Pt2AlTaO8 [Imm2] by r2SCAN → heat of formation -1.89 eV atom⁻¹
CaScNb2N4 [#164] by r2SCAN → heat of formation -1.61 eV atom⁻¹
Rb2Se5 [#12] by r2SCAN+rVV10 → heat of formation -0.71 eV atom⁻¹
SrNiCo2O6 [#162] by r2SCAN+U → heat of formation -1.57 eV atom⁻¹
NaTbTl4Pb2 [I4/mmm] by PBEsol → heat of formation -0.20 eV atom⁻¹
Pb2BrCl3 [#31] by r2SCAN+rVV10 → heat of formation -1.37 eV atom⁻¹
SrCaCu4Ga2 [R-3m] by r2SCAN+rVV10 → heat of formation -0.27 eV atom⁻¹
BiF5 [#87] by r2SCAN → heat of formation -1.94 eV atom⁻¹
antifluorite Rb2O [Fm-3m] by r2SCAN+rVV10 → heat of formation -1.12 eV atom⁻¹ [expt.: formation enthalpy -337 kJ/mol, or -1.16 eV/atom (cubic, 298 K)]
Mg2HfC2 [#164] by r2SCAN+rVV10 → heat of formation -0.16 eV atom⁻¹
Pa2CS3 [Ibam] by r2SCAN+rVV10 → heat of formation -1.51 eV atom⁻¹
Li3AlCl6 [#146] by HSE06 → heat of formation -1.81 eV atom⁻¹
CaIn7Sn [#8] by r2SCAN → heat of formation -0.17 eV atom⁻¹
ZrSnS3 [#62] by r2SCAN+rVV10 → heat of formation -1.30 eV atom⁻¹
NH4AgCl4 [#81] by r2SCAN+rVV10 → heat of formation -0.57 eV atom⁻¹
CdSb2O6 [P-31m] by r2SCAN → heat of formation -1.54 eV atom⁻¹